DFT results

crystal  symmetry  functional  result
tetragonal Ga2TeSe2  I41md, #109  GW (G₀W₀@r²SCAN)  calculated Eg (direct) 3.12 eV; quasiparticle weight at the valence band maximum 0.77; quasiparticle renormalization factor Z at the CBM 0.80; bandgap calculated with spin–orbit coupling (SOC) 2.82 eV; calculated minimum vertical band gap in the presence of SOC 2.92 eV
monoclinic Mn3In2Cl8  C2/m, #12  r²SCAN+U+rVV10  calculated Eg (direct) 3.58 eV
monoclinic SrV4O8  C2/m, #12  GW (G₀W₀@HSE06)  calculated Eg (direct) 2.30 eV; bandgap calculated with spin–orbit coupling (SOC) 2.27 eV; absolute energy difference between the majority- and minority-spin VBMs 2.82 eV; magnitude of the conduction-band-edge exchange splitting 0.37 eV; quasiparticle weight at the valence band maximum 0.73; quasiparticle renormalization factor Z at the CBM 0.73
CsNa3P4O12·4H2O  Imm2  hybrid DFT (HSE06)  calculated Eg (direct) 7.19 eV; bandgap calculated with spin–orbit coupling (SOC) 7.04 eV